Simulation summary

Crystal; Case; Functional; Remark; N 1s binding energy (referenced to the vacuum level of the adsorbate-free surface, calibrated to one measured line) [eV]; N 1s chemical shift referenced to the substrate's own N 1s line [eV]
bare β-Si3N4(0001); "N atom (bonded to 2 C and Zr, and to Si of the surface; one of 3 alike) of intact adsorbed Zr(NMe2)4, coverage 0.67 per nm²"; PBEsol ΔSCF on r²SCAN+rVV10 geometries; "its lab check passed, but had no case like this; the surface is metastable, as it has a lower form; partly dissociated, with a bond stretched by over 18%"; 404.78; 1.97
AlN(10-10) slab with each top Al terminated by a single NH2 and each top N by a single H; "surface N atom (bonded to 2 H and Al, and to Ti of the adsorbate; 0.1 Å above the adsorbate-free surface's top heavy atom) beside the adsorbed product of the step N-H* + TiCl4 → N-TiCl3* + HCl, coverage 1.08 per nm²"; HSE06 ΔSCF on r²SCAN+rVV10 geometries; "its lab check passed, but had no case like this; the product may have lower forms"; 402.41; 1.47